Task: estimate the r2SCAN result for Cu<sub>11</sub>Sb<sub>3</sub> (Amm2).
Answer: elastic constant (C44) 27.8 GPa, elastic constant (C55) 53.3 GPa and elastic constant (C66) 53.4 GPa

Q: What does r2SCAN give for Sr<sub>2</sub>Rh<sub>4</sub>GeSb<sub>3</sub> (P-4m2)?
A: The calculated band gap is 0.0 eV.

Task: estimate the r2SCAN result for LaMg<sub>8</sub> (I4/mmm).
Answer: formation energy 0.0 eV/atom

Q: What does r2SCAN give for SrAuSn<sub>2</sub> (Cmcm)?
A: The interband ε2 (0.5 eV) is 34, the interband ε2 (0.75 eV) is 24, the interband ε2 (1 eV) is 16, the interband ε2 (1.25 eV) is 21, the interband ε2 (1.5 eV) is 19 and the interband ε2 (2 eV) is 13.

Q: What does r2SCAN+U give for Mn3CrP6Te2O24 (P1)?
A: The mean Bader basin volume (Mn) is 11.4 Å³, the mean Bader basin volume (Cr) is 7.6 Å³, the mean Bader basin volume (P) is 2.8 Å³, the mean Bader basin volume (Te) is 17.8 Å³ and the mean Bader basin volume (O) is 15.4 Å³.

Q: What does r2SCAN+rVV10 give for Rb2HgBr (Cmcm)?
A: The colour CIELAB (L*) is 44, the colour CIELAB (a*) is 5, the colour CIELAB (b*) is 17 and the colour CIELAB (C*) is 18.

Task: estimate the r2SCAN+rVV10 result for KSn(C<sub>2</sub>O<sub>4</sub>)F (P2<sub>1</sub>/c).
Answer: field gradient Vzz (K) 1.97 ×10²¹ V/m², field gradient's asymmetry (K) 0.64, quadrupole coupling size (K) 2.88 MHz, highest NQR line (K) 1.53 MHz, field gradient Vzz (Sn) -24.9 ×10²¹ V/m² and field gradient's asymmetry (Sn) 0.34

Q: What does r2SCAN+U give for Na2Co2MnO6 (C2/m)?
A: The calculated least direct gap is 2.54 eV.